Calculations on an O atom (bonded to 1 In, 1 Ga and 1 Zn; 3.71 Å from the defect) at interstitial H (charge -1; as a hydroxyl; nearest metals Zn at 2.4 Å, Ga at 2.5 Å, In at 2.6 Å, In at 2.7 Å and Zn at 3.0 Å) in a-InGaZnO₄ obtained at a quenching rate of 3 K ps⁻¹ with r²SCAN (remark: such values missed their lab check; a learned potential made the glass; it may ionize in a larger cell; metals trap two of the electrons, and in HSE06 such forms are almost never as stable as charge +1; includes a lasting rearrangement of the glass) yield a ¹⁷O quadrupolar coupling constant C_Q of 3.32 MHz and an asymmetry parameter η of the electric field gradient tensor of 0.70.